formula, symmetry, method, result
ordered Sr0.5Ca0.5PtGa2, Amm2, DFT-r2SCAN, unscreened Drude ħω_p 4.52 eV; minimum Drude plasma frequency over polarization directions 3.67 eV; lowest bulk plasmon energy 13.19 eV; negative of the ratio of the real to the imaginary part of the permittivity at 633 nm 0.35; absorptance averaged over the solar spectrum in the opaque limit 40 %; fraction of daylight transmitted by a 10-nm-thick film 32 %
Ca3LaPt8, P3m1, DFT-r2SCAN, ratio of absorption cross-section to particle volume for a small sphere suspended in water at wavelengths of 400 to 700 nm 16 μm²/μm³; ratio of absorption cross-section to particle volume for a small sphere suspended in water at wavelengths of 700 to 1350 nm 4.6 μm²/μm³
Rh2CoGa, Fm-3m, DFT-r2SCAN, mean Bader charge on rhodium atoms -0.54 e; mean Bader charge on cobalt atoms 0.46 e; mean Bader charge on gallium atoms 0.63 e
Zr3Cu, Cmcm, DFT-r2SCAN, ρλ product along the least favorable axis 21.9 ×10⁻¹⁶ Ω m²